DFT results

Within HSE03, a (11-20)-oriented PdNiIn2Bi surface [P3m1] (film 6.7 angstroms in thickness) is found to have a density of states N(E) averaged over approximately EF ± 0.2 eV of 0.426 states/eV per atom.

Within HSE06, a (001)-oriented Ti2MoGe2Si4 surface [C222] (film 6.5 angstroms in thickness) is found to have a density of states N(E) averaged over approximately EF ± 0.2 eV of 0.642 states/eV per atom.

A (110) slab of MgScAu2 (approximately 9 Å thick, with Zn on the outermost Au sites) was studied in HSE06, where its density of states N(E) averaged over approximately EF ± 0.2 eV equals 0.517 states/eV per atom.

HfZr4C4N [I4/mmm] was studied in r2SCAN+SOC, where its density of states N(E) averaged over approximately EF ± 0.2 eV equals 0.148 states/eV per atom.

Within r²SCAN, a (110)-oriented Ti4RuAg surface [P4/mmm] (film 6.4 angstroms in thickness) is found to have a density of states N(E) averaged over approximately EF ± 0.2 eV of 1.220 states/eV per atom.

Within HSE06, a (10-10)-oriented Sc3GaO surface [P63/mmc] (film 5.3 angstroms in thickness) (remark: doubtful) is found to have a density of states N(E) averaged over approximately EF ± 0.2 eV of 0.374 states/eV per atom.

A (100) slab of Ti5Sn (with a thickness of about 8 Å) was studied in HSE06, where its density of states N(E) averaged over approximately EF ± 0.2 eV equals 0.554 states/eV per atom.

The (11-20) surface of Au2SnSb [R-3m] (6.1 Å film) was studied in r²SCAN, where its density of states N(E) averaged over approximately EF ± 0.2 eV equals 0.499 states/eV per atom.

Within r²SCAN, a (110)-oriented Ti5Ru surface [P4/mmm] (film 8.5 angstroms in thickness) is found to have a density of states N(E) averaged over approximately EF ± 0.2 eV of 1.086 states/eV per atom.

a (101)-oriented ZrV2Ga4 surface [I4/mmm] (film 8.0 angstroms in thickness) was studied in PBEsol, where its density of states N(E) averaged over approximately EF ± 0.2 eV equals 0.889 states/eV per atom.

Within r²SCAN, a (100)-oriented Ag8In2Sn surface [C2/m] (film 14.3 angstroms in thickness) (remark: doubtful) is found to have a density of states N(E) averaged over approximately EF ± 0.2 eV of 0.333 states/eV per atom.

A (110) slab of MnFe2PdNi2 (with a thickness of about 7 Å) was studied in HSE06, where its density of states N(E) averaged over approximately EF ± 0.2 eV equals 0.256 states/eV per atom, its spin polarisation in the vicinity of the Fermi level equals -14.25 % and its highest spin magnetic moment among all atomic sites equals 4.372 Bohr magnetons.